Relaxed structures from a DFT study of interstitial H near the interface of pseudomorphic In0.5Ga0.5As on InP(001)

They can include metastable forms and reference structures, such as a clean host or a free molecule. Learned potentials proposed many of the starting structures, and made any amorphous part.

A periodic cell (As56Ga24HIn72P40, charge -1), relaxed in r2SCAN:
193
Lattice="11.8138 0 0 0 11.8138 0 0 0 35.5036" pbc="T T T"
As 4.37 1.558 0.766
As 10.278 1.554 0.765
As 1.53 4.326 0.765
As 7.435 4.324 0.769
As 4.37 7.462 0.766
As 10.279 7.465 0.766
As 1.529 10.23 0.77
As 7.44 10.236 0.76
Ga 2.948 2.942 2.245
Ga 8.857 2.937 2.244
In 0 5.896 2.212
In 5.901 5.894 2.214
Ga 2.951 8.844 2.248
Ga 8.861 8.855 2.24
In 5.907 11.802 2.207
In 11.809 11.8 2.215
As 1.599 1.448 3.684
As 7.504 1.447 3.686
As 4.298 4.433 3.689
As 10.212 4.429 3.678
As 1.599 7.354 3.692
As 7.504 7.367 3.673
As 4.31 10.338 3.679
As 10.212 10.336 3.692
In 5.906 2.945 5.149
In 11.807 2.934 5.149
Ga 8.859 5.904 5.14
Ga 2.947 5.89 5.178
In 5.904 8.848 5.151
In 0.011 8.856 5.162
Ga 2.957 11.798 5.158
Ga 8.86 11.803 5.168
As 4.315 1.459 6.609
As 10.214 1.463 6.612
As 1.585 4.409 6.628
As 7.49 4.456 6.588
As 4.314 7.369 6.623
As 10.228 7.35 6.6
As 1.607 10.338 6.618
As 7.499 10.317 6.622
Ga 2.958 2.928 8.092
Ga 8.832 2.969 8.054
In 5.902 5.895 8.108
In 11.807 5.887 8.111
Ga 8.846 8.796 8.069
Ga 2.957 8.855 8.088
In 5.881 11.775 8.096
In 11.799 11.799 8.115
As 7.414 1.55 9.481
As 10.245 10.214 9.497
H 10.377 1.347 9.646
As 1.614 1.464 9.559
As 4.303 4.414 9.56
As 10.205 4.41 9.557
As 1.597 7.377 9.555
As 7.476 7.378 9.573
As 4.327 10.288 9.583
Ga 9.331 0.461 10.537
In 11.796 2.919 11.04
Ga 2.962 5.909 11.017
Ga 8.861 5.9 11.006
Ga 2.971 11.802 11.008
In 5.876 2.948 11.062
In 11.805 8.816 11.052
In 5.984 8.913 11.122
As 7.658 10.46 12.38
As 4.329 1.418 12.518
As 1.6 4.436 12.475
As 7.493 4.436 12.496
As 10.202 7.348 12.513
As 4.332 7.376 12.48
As 1.582 10.341 12.482
As 10.24 1.496 12.596
Ga 2.953 2.936 13.915
Ga 2.953 8.85 13.919
Ga 8.782 8.886 13.881
In 5.977 11.712 13.926
Ga 8.835 2.956 13.973
In -0.001 5.882 13.976
In 5.899 5.901 13.984
In 11.808 11.777 14.013
As 1.602 1.495 15.423
As 7.478 1.481 15.427
As 4.299 4.383 15.419
As 10.207 4.4 15.442
As 1.594 7.403 15.415
As 7.506 7.404 15.422
As 4.309 10.301 15.408
As 10.188 10.268 15.423
Ga 2.946 5.895 16.838
Ga 2.959 11.802 16.839
Ga 8.857 11.802 16.837
In 5.894 2.934 16.919
In 11.808 2.936 16.919
Ga 8.853 5.906 16.855
In 5.895 8.845 16.908
In 11.803 8.845 16.915
As 4.355 1.362 18.35
As 10.265 1.36 18.343
As 1.537 4.518 18.339
As 7.441 4.515 18.34
As 4.357 7.268 18.339
As 1.54 10.424 18.333
As 7.441 10.424 18.335
As 10.266 7.274 18.352
In 2.944 2.942 19.895
In 8.854 2.94 19.891
In 5.901 5.893 19.941
In 11.809 5.892 19.945
In 2.947 8.847 19.889
In 8.851 8.853 19.893
In 5.904 11.798 19.942
In 11.812 11.798 19.939
P 1.462 1.486 21.402
P 7.372 1.486 21.401
P 4.43 4.394 21.402
P 10.337 4.392 21.402
P 1.465 7.394 21.401
P 7.37 7.394 21.4
P 4.43 10.3 21.4
P 10.339 10.303 21.401
In 5.901 2.94 22.895
In 11.807 2.939 22.898
In 2.948 5.895 22.855
In 8.854 5.894 22.853
In 5.9 8.847 22.896
In 11.808 8.848 22.895
In 2.948 11.8 22.853
In 8.856 11.802 22.855
P 4.419 1.455 24.354
P 10.325 1.456 24.357
P 1.477 4.425 24.354
P 7.384 4.425 24.354
P 4.418 7.362 24.355
P 10.325 7.362 24.354
P 1.477 10.332 24.354
P 7.384 10.332 24.353
In 2.948 2.941 25.828
In 8.854 2.941 25.829
In 5.902 5.894 25.829
In 11.809 5.894 25.828
In 2.948 8.848 25.829
In 8.855 8.848 25.828
In 5.902 11.801 25.828
In 11.809 11.8 25.83
P 1.471 1.464 27.305
P 7.377 1.464 27.305
P 4.426 4.417 27.305
P 10.334 4.418 27.305
P 1.47 7.37 27.305
P 7.377 7.371 27.305
P 4.427 10.324 27.305
P 10.333 10.324 27.305
In 5.902 2.941 28.782
In 11.809 2.941 28.782
In 2.949 5.894 28.783
In 8.856 5.895 28.782
In 5.902 8.848 28.782
In 11.809 8.847 28.782
In 2.949 11.801 28.782
In 8.855 11.801 28.783
P 4.42 1.472 30.256
P 10.327 1.472 30.256
P 1.478 4.409 30.257
P 7.385 4.41 30.255
P 4.42 7.379 30.256
P 10.327 7.378 30.256
P 1.479 10.316 30.255
P 7.385 10.316 30.257
In 5.903 5.895 31.715
In 11.809 5.894 31.716
In 5.902 11.801 31.716
In 11.811 11.802 31.714
In 2.949 2.94 31.757
In 8.856 2.942 31.756
In 2.95 8.848 31.757
In 8.856 8.847 31.757
P 1.466 1.44 33.21
P 7.373 1.443 33.207
P 4.433 4.441 33.208
P 10.338 4.441 33.211
P 1.467 7.348 33.209
P 7.374 7.347 33.211
P 4.432 10.348 33.211
P 10.341 10.347 33.207
In 5.903 2.941 34.668
In 11.81 2.941 34.669
In 2.95 5.894 34.718
In 8.856 5.894 34.723
In 5.904 8.848 34.669
In 11.812 8.848 34.668
In 2.949 11.8 34.723
In 8.859 11.803 34.714

A periodic cell (As56Ga24HIn72P40, net moment 1 μB), relaxed in r2SCAN:
193
Lattice="11.8138 0 0 0 11.8138 0 0 0 35.5036" pbc="T T T"
As 10.282 1.568 0.742
As 7.437 4.342 0.75
As 4.37 7.48 0.745
As 4.37 1.575 0.752
As 1.533 4.337 0.755
As 10.281 7.481 0.752
As 1.534 10.245 0.758
As 7.437 10.245 0.758
In 5.899 0.003 2.195
In 11.809 0.002 2.193
Ga 8.86 2.948 2.212
Ga 2.952 2.954 2.236
In 0.001 5.913 2.191
In 5.901 5.915 2.188
Ga 2.961 8.86 2.232
Ga 8.863 8.861 2.236
As 1.597 1.46 3.676
As 7.502 1.471 3.659
As 10.211 4.437 3.651
As 4.303 4.456 3.672
As 1.606 7.369 3.671
As 7.486 7.38 3.667
As 4.305 10.357 3.679
As 10.193 10.38 3.671
In 0.002 2.965 5.133
In 5.903 2.954 5.125
Ga 8.837 5.888 5.109
In 0.001 8.886 5.102
Ga 2.96 5.915 5.164
In 5.972 8.943 5.171
Ga 2.95 11.812 5.162
Ga 8.792 11.795 5.179
As 10.242 7.338 6.5
As 4.324 1.473 6.606
As 10.208 1.487 6.581
As 1.606 4.422 6.612
As 7.498 4.425 6.6
As 4.337 7.416 6.577
As 1.586 10.331 6.614
As 7.611 10.278 6.684
In 5.963 11.777 8.028
In 11.806 0.024 8.06
Ga 2.961 2.944 8.084
Ga 8.868 2.948 8.077
In 5.887 5.9 8.05
In 11.805 5.92 8.085
Ga 2.974 8.854 8.077
Ga 9.37 8.341 8.593
As 1.59 1.484 9.543
As 7.476 1.498 9.535
As 4.307 4.431 9.54
As 10.205 4.427 9.542
As 1.614 7.396 9.537
H 10.428 7.469 9.467
As 4.319 10.364 9.521
As 7.413 7.317 9.62
As 10.222 10.437 9.584
Ga 8.838 0.055 11.026
In 5.896 2.961 11.023
In 11.807 2.961 11.015
Ga 2.961 5.921 11.004
Ga 8.824 5.874 11.049
In 5.881 8.896 11.034
In 11.791 8.866 11.004
Ga 2.948 11.811 11.008
As 4.307 1.468 12.476
As 10.226 1.484 12.498
As 7.482 4.409 12.522
As 1.583 4.458 12.471
As 4.316 7.379 12.49
As 10.209 7.374 12.487
As 1.594 10.339 12.48
As 7.496 10.364 12.482
Ga 2.943 2.961 13.917
Ga 2.952 8.866 13.931
Ga 8.859 8.861 13.929
In 5.9 0.006 13.977
Ga 8.858 2.945 13.955
In 5.903 5.91 13.986
In 11.807 5.918 13.977
In 0.008 11.809 13.969
As 1.594 1.514 15.41
As 7.5 1.501 15.429
As 4.294 4.404 15.413
As 10.211 4.409 15.421
As 1.596 7.42 15.417
As 7.499 7.423 15.419
As 4.304 10.313 15.418
As 10.209 10.315 15.412
Ga 2.948 0.007 16.843
Ga 2.945 5.91 16.847
Ga 8.855 5.915 16.848
In 5.899 2.959 16.918
In 11.811 2.958 16.919
In 5.901 8.866 16.923
In 11.807 8.866 16.916
Ga 8.857 11.811 16.852
As 4.358 1.381 18.334
As 10.267 1.381 18.335
As 1.537 4.534 18.337
As 7.443 4.537 18.333
As 4.357 7.287 18.335
As 10.267 7.29 18.336
As 1.537 10.444 18.332
As 7.446 10.438 18.341
In 5.902 0.005 19.943
In 11.81 0.005 19.943
In 2.949 2.957 19.895
In 8.854 2.958 19.892
In 5.902 5.912 19.943
In 11.808 5.912 19.943
In 2.947 8.866 19.892
In 8.857 8.863 19.899
P 1.466 1.504 21.394
P 7.372 1.505 21.393
P 4.433 4.411 21.393
P 10.338 4.411 21.392
P 1.465 7.412 21.393
P 7.372 7.41 21.395
P 4.432 10.318 21.392
P 10.341 10.319 21.394
In 2.949 0.004 22.852
In 8.856 0.005 22.852
In 5.903 2.958 22.894
In 11.809 2.958 22.893
In 2.949 5.911 22.852
In 8.856 5.91 22.853
In 5.902 8.865 22.893
In 11.81 8.865 22.895
P 4.42 1.472 24.345
P 10.327 1.473 24.345
P 1.478 4.442 24.345
P 7.386 4.441 24.346
P 4.42 7.379 24.345
P 10.327 7.379 24.345
P 1.479 10.349 24.346
P 7.385 10.349 24.345
In 5.903 0.004 25.823
In 11.81 0.004 25.823
In 2.949 2.957 25.822
In 8.857 2.957 25.823
In 5.903 5.911 25.823
In 11.81 5.91 25.823
In 2.95 8.864 25.823
In 8.856 8.864 25.822
P 1.472 1.48 27.295
P 7.379 1.48 27.295
P 4.428 4.434 27.295
P 10.335 4.433 27.295
P 1.472 7.387 27.295
P 7.379 7.387 27.295
P 4.429 10.34 27.295
P 10.335 10.341 27.295
In 2.95 0.003 28.773
In 8.857 0.003 28.773
In 5.904 2.957 28.772
In 11.811 2.957 28.772
In 2.951 5.91 28.773
In 8.857 5.91 28.772
In 5.904 8.864 28.772
In 11.811 8.864 28.771
P 4.422 1.487 30.243
P 10.329 1.488 30.245
P 1.48 4.425 30.244
P 7.387 4.425 30.245
P 4.422 7.395 30.245
P 10.329 7.394 30.243
P 1.48 10.332 30.245
P 7.387 10.332 30.245
In 5.904 0.003 31.701
In 11.811 0.002 31.702
In 2.952 2.955 31.742
In 8.858 2.956 31.744
In 5.905 5.91 31.702
In 11.811 5.91 31.7
In 2.952 8.863 31.744
In 8.859 8.863 31.742
P 1.47 1.455 33.196
P 7.375 1.455 33.197
P 4.434 4.456 33.196
P 10.342 4.457 33.197
P 1.468 7.362 33.196
P 7.376 7.364 33.196
P 4.434 10.364 33.198
P 10.342 10.361 33.197
In 0.001 2.957 34.648
In 2.95 0.002 34.705
In 5.905 2.957 34.65
In 2.95 5.907 34.702
In 8.86 5.911 34.703
In 0.002 8.864 34.653
In 5.908 8.865 34.651
In 8.855 11.811 34.702

A periodic cell (As56Ga24HIn72P40, net moment 1 μB), relaxed in r2SCAN:
193
Lattice="11.8138 0 0 0 11.8138 0 0 0 35.5036" pbc="T T T"
As 4.368 1.56 0.765
As 10.276 1.556 0.764
As 1.529 4.326 0.764
As 7.434 4.324 0.767
As 4.368 7.465 0.764
As 10.277 7.467 0.765
As 1.528 10.23 0.768
As 7.438 10.236 0.76
Ga 2.947 2.944 2.241
Ga 8.857 2.938 2.24
In -0.001 5.899 2.204
In 5.9 5.896 2.206
Ga 2.951 8.846 2.244
Ga 8.859 8.857 2.236
In 5.905 11.804 2.2
In 11.808 11.802 2.207
As 1.598 1.447 3.681
As 7.503 1.447 3.683
As 4.296 4.438 3.686
As 10.211 4.434 3.674
As 1.598 7.355 3.69
As 7.503 7.368 3.671
As 4.307 10.342 3.678
As 10.211 10.341 3.689
In 5.904 2.947 5.139
In 11.808 2.938 5.139
Ga 8.858 5.906 5.136
In 5.905 8.852 5.144
Ga 2.946 5.894 5.176
In 0.01 8.86 5.155
Ga 2.953 11.8 5.158
Ga 8.859 11.805 5.166
As 4.314 1.464 6.604
As 10.212 1.472 6.606
As 1.585 4.409 6.624
As 7.485 4.458 6.582
As 4.312 7.377 6.62
As 10.227 7.355 6.596
As 1.601 10.34 6.621
As 7.499 10.318 6.621
Ga 2.958 2.931 8.091
Ga 8.829 2.974 8.051
In 5.899 5.899 8.103
In 11.806 5.89 8.105
Ga 8.846 8.796 8.071
Ga 2.954 8.857 8.094
In 5.878 11.777 8.09
In 11.789 11.809 8.118
As 7.412 1.55 9.475
As 10.242 10.216 9.498
H 10.368 1.356 9.642
As 1.617 1.463 9.558
As 4.303 4.418 9.557
As 10.204 4.413 9.552
As 1.597 7.372 9.555
As 7.477 7.375 9.57
As 4.327 10.292 9.582
Ga 9.33 0.465 10.542
In 11.796 2.919 11.039
Ga 2.96 5.907 11.026
Ga 8.86 5.899 11.017
In 11.803 8.816 11.049
Ga 2.97 11.803 11.018
In 5.876 2.948 11.06
In 5.983 8.913 11.123
As 7.661 10.456 12.375
As 4.33 1.422 12.517
As 1.597 4.432 12.476
As 7.491 4.431 12.495
As 4.331 7.377 12.478
As 10.202 7.35 12.513
As 1.58 10.337 12.482
As 10.24 1.501 12.594
Ga 2.949 2.933 13.929
Ga 2.949 8.847 13.93
Ga 8.779 8.886 13.895
In 5.976 11.708 13.931
Ga 8.829 2.955 13.986
In 5.895 5.899 13.99
In 11.808 5.879 13.983
In 11.804 11.775 14.016
As 1.599 1.487 15.426
As 7.475 1.474 15.427
As 4.298 4.381 15.421
As 10.204 4.397 15.445
As 1.591 7.396 15.416
As 7.504 7.397 15.423
As 4.307 10.299 15.409
As 10.188 10.267 15.425
In 5.889 2.928 16.928
In 11.804 2.93 16.928
Ga 2.942 5.889 16.853
Ga 8.846 5.9 16.872
In 5.891 8.839 16.916
In 11.799 8.838 16.924
Ga 2.954 11.794 16.854
Ga 8.854 11.797 16.853
As 10.263 1.355 18.347
As 1.532 4.511 18.343
As 7.435 4.506 18.344
As 4.355 7.264 18.342
As 1.534 10.415 18.337
As 7.436 10.416 18.338
As 4.353 1.356 18.352
As 10.264 7.268 18.356
In 2.94 2.934 19.909
In 8.848 2.932 19.906
In 2.942 8.839 19.903
In 8.845 8.846 19.907
In 5.895 5.885 19.954
In 11.804 5.884 19.959
In 5.899 11.79 19.955
In 11.807 11.79 19.952
P 1.458 1.478 21.406
P 7.367 1.478 21.406
P 4.425 4.387 21.406
P 10.332 4.385 21.406
P 1.461 7.386 21.406
P 7.365 7.386 21.404
P 4.426 10.292 21.404
P 10.333 10.296 21.406
In 5.896 2.933 22.906
In 11.802 2.932 22.908
In 2.943 5.887 22.867
In 8.849 5.887 22.864
In 5.896 8.839 22.907
In 11.803 8.84 22.906
In 2.943 11.793 22.865
In 8.851 11.794 22.867
P 4.414 1.448 24.358
P 10.321 1.449 24.361
P 1.472 4.418 24.358
P 7.379 4.418 24.358
P 4.414 7.356 24.359
P 10.32 7.356 24.358
P 1.472 10.325 24.358
P 7.379 10.324 24.358
In 2.944 2.934 25.835
In 8.85 2.935 25.837
In 5.898 5.888 25.837
In 11.804 5.888 25.836
In 2.944 8.842 25.836
In 8.851 8.841 25.836
In 5.898 11.795 25.836
In 11.805 11.794 25.837
P 1.466 1.458 27.308
P 7.373 1.458 27.309
P 4.422 4.412 27.308
P 10.329 4.412 27.308
P 1.466 7.365 27.308
P 7.373 7.365 27.308
P 4.423 10.319 27.308
P 10.329 10.318 27.309
In 5.899 2.936 28.786
In 11.806 2.937 28.785
In 2.946 5.89 28.787
In 8.853 5.89 28.786
In 5.899 8.843 28.785
In 11.806 8.843 28.786
In 2.946 11.797 28.786
In 8.853 11.797 28.787
P 4.417 1.468 30.258
P 10.324 1.469 30.258
P 1.475 4.405 30.259
P 7.382 4.406 30.257
P 4.417 7.375 30.258
P 10.324 7.375 30.258
P 1.476 10.313 30.258
P 7.382 10.312 30.259
In 5.902 5.892 31.715
In 11.807 5.892 31.715
In 5.901 11.799 31.715
In 11.809 11.8 31.714
In 2.947 2.938 31.757
In 8.855 2.94 31.755
In 2.948 8.846 31.756
In 8.855 8.845 31.757
P 1.464 1.438 33.211
P 7.371 1.441 33.208
P 4.431 4.44 33.209
P 10.337 4.44 33.211
P 1.465 7.346 33.209
P 7.372 7.345 33.211
P 4.43 10.347 33.211
P 10.339 10.346 33.208
In 5.902 2.942 34.663
In 11.809 2.941 34.665
In 2.95 5.895 34.715
In 8.856 5.894 34.719
In 5.903 8.848 34.665
In 11.811 8.848 34.663
In 2.948 11.801 34.719
In 8.858 11.803 34.711

A periodic cell (As56Ga24HIn72P40, charge -1), relaxed in r2SCAN:
193
Lattice="11.8138 0 0 0 11.8138 0 0 0 35.5036" pbc="T T T"
As 4.369 1.566 0.77
As 10.276 1.567 0.764
As 1.53 4.331 0.775
As 7.43 4.334 0.774
As 4.363 7.474 0.763
As 10.283 7.471 0.764
As 1.524 10.245 0.778
As 7.435 10.242 0.769
In 11.81 0.013 2.222
Ga 8.86 2.95 2.247
In 0 5.908 2.22
In 5.884 5.901 2.214
Ga 8.865 8.858 2.24
In 5.902 11.812 2.217
Ga 2.951 2.946 2.259
Ga 2.948 8.854 2.251
As 1.594 1.469 3.708
As 7.506 1.46 3.689
As 4.29 4.444 3.704
As 10.218 4.434 3.684
As 1.613 7.355 3.697
As 7.503 7.362 3.662
As 4.297 10.352 3.688
As 10.21 10.357 3.683
Ga 8.854 5.9 5.138
In 0.012 8.865 5.133
In 5.923 8.865 5.128
In 0.035 3.002 5.189
In 5.904 2.953 5.151
Ga 2.922 5.873 5.217
Ga 2.946 11.81 5.18
Ga 8.855 11.81 5.172
As 4.302 1.488 6.622
As 10.235 1.48 6.598
As 7.506 4.427 6.615
As 4.354 7.372 6.591
As 10.195 7.4 6.551
As 1.6 10.32 6.637
As 7.488 10.34 6.619
As 1.504 4.523 6.727
In 0.007 0.015 8.094
In 5.904 0.011 8.089
Ga 8.864 2.931 8.074
Ga 2.92 2.986 8.06
In 5.924 5.907 8.104
Ga 3.034 8.853 8.071
Ga 8.884 8.858 8.084
In 11.653 6.113 8.302
As 4.345 4.389 9.546
H 10.625 7.419 9.536
As 10.186 10.396 9.537
As 1.619 1.473 9.554
As 7.494 1.483 9.553
As 10.197 4.357 9.578
As 1.78 7.367 9.552
As 7.525 7.38 9.558
As 4.337 10.339 9.559
In 11.624 8.609 10.793
Ga 8.856 0.025 11.015
In 0.014 2.922 11.031
In 5.897 2.917 11.039
Ga 3.046 5.883 11.018
Ga 8.87 5.884 11.024
In 5.921 8.844 11.023
Ga 2.908 11.748 11.031
As 1.476 10.215 12.364
As 4.292 1.422 12.482
As 10.233 1.45 12.508
As 1.604 4.443 12.471
As 7.48 4.416 12.497
As 4.351 7.36 12.514
As 7.505 10.344 12.487
As 10.187 7.326 12.563
Ga 2.942 2.931 13.91
Ga 8.853 2.937 13.925
Ga 2.908 8.866 13.865
In 0.028 11.737 13.925
In 0.01 5.879 13.995
In 5.916 5.882 14.003
Ga 8.848 8.85 13.951
In 5.896 11.79 13.975
As 1.585 1.471 15.393
As 7.5 1.486 15.417
As 4.293 4.374 15.418
As 10.208 4.373 15.427
As 1.609 7.404 15.412
As 7.498 7.401 15.445
As 4.279 10.28 15.396
As 10.214 10.299 15.422
Ga 2.945 5.888 16.839
Ga 8.861 5.89 16.849
Ga 2.945 11.795 16.826
Ga 8.854 11.796 16.842
In 5.898 2.932 16.913
In 11.807 2.912 16.905
In 5.874 8.844 16.913
In 11.81 8.838 16.907
As 4.353 1.354 18.333
As 10.261 1.354 18.344
As 1.53 4.504 18.328
As 7.442 4.511 18.337
As 4.348 7.261 18.345
As 10.271 7.267 18.342
As 1.537 10.421 18.332
As 7.434 10.418 18.331
In 2.946 2.935 19.885
In 8.852 2.937 19.892
In 5.901 5.889 19.94
In 11.811 5.884 19.938
In 2.941 8.845 19.892
In 8.85 8.845 19.885
In 5.899 11.796 19.938
In 11.809 11.792 19.94
P 1.463 1.483 21.396
P 7.368 1.483 21.397
P 4.428 4.389 21.396
P 10.336 4.391 21.399
P 1.461 7.389 21.399
P 7.37 7.391 21.397
P 4.428 10.297 21.397
P 10.334 10.296 21.397
In 5.899 2.938 22.894
In 11.807 2.937 22.894
In 2.947 5.891 22.852
In 8.854 5.892 22.853
In 5.9 8.845 22.894
In 11.804 8.843 22.894
In 2.946 11.799 22.853
In 8.853 11.798 22.852
P 4.416 1.454 24.352
P 10.323 1.454 24.351
P 1.476 4.424 24.352
P 7.382 4.424 24.351
P 4.417 7.361 24.351
P 10.323 7.361 24.354
P 1.474 10.33 24.35
P 7.382 10.331 24.352
In 2.947 2.941 25.829
In 8.854 2.94 25.828
In 5.9 5.894 25.829
In 11.808 5.893 25.829
In 2.947 8.847 25.827
In 8.853 8.848 25.829
In 5.901 11.801 25.829
In 11.807 11.8 25.828
P 1.468 1.464 27.304
P 7.375 1.465 27.304
P 4.425 4.418 27.305
P 10.332 4.418 27.304
P 1.469 7.371 27.304
P 7.375 7.371 27.304
P 4.425 10.325 27.303
P 10.332 10.325 27.304
In 5.902 2.943 28.783
In 11.808 2.943 28.783
In 2.947 5.896 28.785
In 8.854 5.896 28.783
In 5.901 8.85 28.783
In 11.808 8.85 28.783
In 2.948 11.803 28.783
In 8.855 11.803 28.785
P 4.418 1.475 30.256
P 10.325 1.476 30.257
P 1.476 4.413 30.258
P 7.383 4.413 30.257
P 4.419 7.382 30.257
P 10.325 7.382 30.255
P 1.477 10.319 30.257
P 7.383 10.319 30.257
In 5.902 5.899 31.719
In 11.807 5.9 31.718
In 5.901 11.806 31.718
In 11.809 11.807 31.718
In 2.949 2.945 31.759
In 8.856 2.946 31.76
In 2.95 8.852 31.759
In 8.855 8.852 31.759
P 1.466 1.446 33.212
P 7.372 1.447 33.21
P 4.431 4.446 33.211
P 10.337 4.447 33.212
P 1.465 7.354 33.21
P 7.373 7.353 33.212
P 4.431 10.354 33.212
P 10.338 10.354 33.21
In 5.903 2.948 34.672
In 11.812 2.951 34.672
In 2.945 5.898 34.722
In 8.854 5.9 34.728
In 0 8.86 34.671
In 5.904 8.855 34.672
In 2.949 11.807 34.727
In 8.856 11.808 34.722

A periodic cell (As56Ga24HIn72P40, charge -1), relaxed in r2SCAN:
193
Lattice="11.8138 0 0 0 11.8138 0 0 0 35.5036" pbc="T T T"
As 10.293 1.512 0.736
As 4.366 7.452 0.741
As 7.47 10.216 0.74
As 4.381 1.554 0.757
As 1.539 4.322 0.751
As 7.44 4.31 0.754
As 10.29 7.454 0.769
As 1.534 10.225 0.766
Ga 2.953 2.938 2.233
Ga 8.865 2.886 2.195
In 0.014 5.885 2.215
In 5.893 5.883 2.186
Ga 2.956 8.829 2.235
In 0.003 11.784 2.228
In 5.944 11.793 2.169
Ga 8.87 8.838 2.251
As 10.231 4.344 3.616
As 4.359 10.32 3.622
As 1.623 1.44 3.68
As 7.512 1.437 3.679
As 4.306 4.424 3.678
As 7.5 7.326 3.655
As 1.6 7.357 3.694
As 10.221 10.322 3.711
Ga 8.854 5.781 5.049
In 5.903 2.927 5.142
In 5.916 8.832 5.131
Ga 3.031 11.78 5.1
In 0.012 2.918 5.159
Ga 2.953 5.885 5.161
In 0.006 8.837 5.218
Ga 8.858 11.79 5.174
As 10.156 7.232 6.472
As 1.668 10.385 6.545
As 4.323 1.457 6.615
As 10.201 1.473 6.641
As 1.577 4.43 6.628
As 7.485 4.41 6.6
As 4.312 7.374 6.61
As 7.48 10.324 6.622
Ga 8.85 8.758 7.977
In 5.915 0.004 8.122
Ga 2.942 2.937 8.071
Ga 8.845 2.972 8.098
In 5.903 5.897 8.083
In 11.811 5.979 8.086
Ga 2.924 8.857 8.065
In 0.014 11.812 8.074
As 10.996 9.483 8.712
As 4.341 4.379 9.543
As 10.22 4.459 9.547
As 7.485 7.397 9.544
As 1.564 1.493 9.568
As 7.506 1.501 9.585
As 1.667 7.338 9.597
As 4.293 10.335 9.553
H 9.889 11.133 10.334
Ga 2.938 0.013 11.008
In 5.918 2.952 11.043
In 11.799 2.994 11.047
Ga 3.025 5.876 10.993
Ga 8.847 5.929 11.005
In 0.013 8.845 11.034
In 5.918 8.9 11.031
Ga 8.869 0.149 11.145
As 4.297 1.481 12.496
As 1.602 4.479 12.49
As 7.477 4.487 12.504
As 4.322 7.402 12.489
As 10.192 7.409 12.495
As 1.551 10.391 12.493
As 7.477 10.413 12.512
As 10.204 1.607 12.603
Ga 2.938 2.98 13.928
Ga 2.934 8.894 13.913
Ga 8.832 8.91 13.931
In 5.881 0.029 14.002
In 11.789 0.057 13.996
Ga 8.844 3.063 13.998
In 11.806 5.948 13.967
In 5.897 5.955 13.993
As 1.596 1.54 15.438
As 7.491 1.55 15.434
As 4.297 4.428 15.423
As 1.592 7.447 15.419
As 7.501 7.455 15.438
As 4.279 10.333 15.432
As 10.199 10.342 15.428
As 10.214 4.481 15.469
Ga 8.845 0.037 16.85
Ga 2.944 5.935 16.843
Ga 2.939 0.028 16.859
In 5.892 2.986 16.931
In 11.804 2.988 16.928
Ga 8.857 5.971 16.879
In 5.889 8.894 16.923
In 11.805 8.894 16.917
As 10.261 1.405 18.346
As 1.537 4.562 18.348
As 7.442 4.565 18.348
As 4.353 7.308 18.344
As 7.437 10.469 18.345
As 4.353 1.404 18.352
As 10.27 7.333 18.367
As 1.531 10.464 18.351
In 11.801 0.026 19.949
In 2.942 2.98 19.901
In 8.849 2.981 19.897
In 5.896 5.932 19.949
In 2.943 8.882 19.898
In 8.847 8.899 19.908
In 5.896 0.026 19.95
In 11.807 5.933 19.953
P 1.462 1.52 21.404
P 7.371 1.522 21.404
P 4.43 4.427 21.405
P 10.338 4.427 21.404
P 1.466 7.428 21.408
P 7.369 7.429 21.404
P 4.43 10.333 21.403
P 10.337 10.341 21.411
In 2.945 0.016 22.857
In 8.851 0.022 22.862
In 5.899 2.971 22.9
In 11.805 2.97 22.901
In 2.947 5.923 22.86
In 8.852 5.925 22.857
In 5.898 8.878 22.901
In 11.805 8.878 22.901
P 4.42 1.48 24.353
P 10.327 1.482 24.357
P 1.479 4.45 24.354
P 7.386 4.451 24.354
P 4.42 7.387 24.355
P 10.327 7.387 24.354
P 1.479 10.357 24.355
P 7.386 10.357 24.354
In 5.902 0.009 25.829
In 11.808 0.008 25.831
In 2.948 2.962 25.829
In 8.854 2.962 25.83
In 5.901 5.915 25.83
In 11.808 5.915 25.829
In 2.947 8.868 25.829
In 8.855 8.869 25.829
P 1.474 1.48 27.302
P 7.381 1.479 27.302
P 4.43 4.433 27.303
P 10.338 4.432 27.3
P 1.474 7.386 27.302
P 7.38 7.386 27.301
P 4.431 10.339 27.3
P 10.337 10.34 27.303
In 8.857 -0.001 28.783
In 5.904 2.952 28.78
In 11.81 2.953 28.779
In 2.95 5.906 28.782
In 8.857 5.904 28.776
In 5.903 8.859 28.779
In 11.811 8.859 28.78
In 2.952 11.812 28.777
P 4.425 1.477 30.248
P 7.392 4.416 30.249
P 10.332 7.381 30.245
P 1.488 10.323 30.246
P 10.333 1.479 30.251
P 1.482 4.416 30.25
P 4.426 7.387 30.251
P 7.389 10.322 30.25
In 2.951 2.941 31.749
In 5.909 5.898 31.709
In 11.81 5.896 31.711
In 8.859 8.843 31.746
In 0.006 11.804 31.706
In 5.904 11.803 31.71
In 8.861 2.945 31.753
In 2.954 8.853 31.754
P 1.475 1.439 33.202
P 7.381 1.437 33.197
P 4.439 4.438 33.192
P 10.345 4.44 33.206
P 1.469 7.349 33.197
P 7.382 7.344 33.203
P 4.439 10.348 33.206
P 10.357 10.332 33.184
In 0.002 2.934 34.664
In 5.906 2.937 34.653
In 2.95 5.887 34.697
In 8.863 5.891 34.722
In 0.002 8.842 34.668
In 5.91 8.842 34.662
In 2.953 11.797 34.721
In 8.873 11.78 34.683
